DFT results

With PET-MAD (a learned potential, unrelaxed), we obtain for substitutional Ga on Si site 2 of plane 3, with 4 Si nearest neighbors, in sample 1 of an amorphous Ti0.50Si0.50 contact to Si a segregation energy from the bulk of -0.00981 eV.
With PET-MAD (a learned potential), we obtain for Si hopping along Si⁰-Si¹⁺-O at a Si(110)/SiO2 interface, model D (entry 50: Si-Si 2.33 Å, Si-O-Si 149°) an energy change in the hop of -2.54 eV and a migration barrier of 0.00232 eV.
With the mean of r2SCAN and BEEF-vdW, we obtain for O2 on a one-atom-thick Os overlayer on Co(0001) (strained by +10%, O adatoms at 3/4 ML) a O2 dissociation barrier of 0.78 eV, a O2 dissociative adsorption energy of -2.87 eV and a work function before O2 arrives of 6.21 eV.
Calculations on the selenium interstitial at site 3 (2 Hf and 5 Si neighbours) in an amorphous Hf0.50Si0.50 contact layer on silicon (sample 4) with HSE06 + SOC yield a segregation energy from the bulk of -0.677 eV and a shift of the electron barrier of -0.0448 eV.